Simulation summary

When CuIrAl10 (space group No. 47) is calculated with PBEsol, the D(E) averaged from about 0.4 eV below to about 0.4 eV above EF is 0.340 states/eV per atom. When Cu6Sn2BiSb (space group No. 187) is calculated with rSCAN, the V/N is 18.2 Å³ per atom. We ran HSE06 on Sc5Bi4S (space group No. 139) and found that its V/N is 25.1 Å³ per atom. We ran LDA on a sheet of Tl3Ga3Se4Te2 and found that its calculated smallest direct gap is 0.441 eV. When Ba2PtCu (space group No. 38) is calculated with HSE06, the V/N is 31.6 Å³ per atom. We ran HSEsol on Sn2SiPTe2 (space group No. 115) and found that its D(E) averaged from about 0.2 eV below to about 0.2 eV above EF is 0.449 states/eV per atom. When La3Al4Ge2 (space group No. 12) is calculated with HSE06, the V/N is 24.0 Å³ per atom. When C6H5I2N (space group No. 19) (-1% biaxial strain in the (010) plane) is calculated with r2SCAN+D3(BJ), the maximum first-shell H–neighbour separation r_max is 1.084 Å. We ran BEEF-vdW on Ru6Cd5P (space group Immm) and found that its magnetic moment is 0.24 μB per atom. When ThCr2Si2-type BaRh2As2 (space group No. 139) (+2% uniaxial strain along [001]) is calculated with MS2, the D(E) averaged from about 0.2 eV below to about 0.2 eV above EF is 0.552 states/eV per atom. We ran MS0 on HfWTi3C5 (space group No. 160) (at 6 GPa) and found that its V/N is 10.4 Å³ per atom. We ran LDA on CrCo (space group R-3m) (remark: doubtful: it includes the strain energy of another functional's geometry) and found that its ΔE (vs. P4/mmm phase) is 120.9 meV per atom. When La2Pt2CuAuZn4 (space group No. 115) (+1.5% uniaxial strain along [110]) is calculated with PET-OMAD-S (machine-learned potential), the V/N is 18.9 Å³ per atom. We ran r2SCAN+D3(BJ)-ATM on Al3Mo2Cu (space group No. 123) (-2% biaxial strain in the (001) plane) and found that its V/N is 14.3 Å³ per atom. When LaLuAl2O6 (space group No. 164) is calculated with MACE-MPA-0 (machine-learned potential), the bulk elastic modulus is 151 GPa. We ran PBEsol on Mn5Ni (space group No. 189) and found that its ΔEf is -0.04 eV/atom.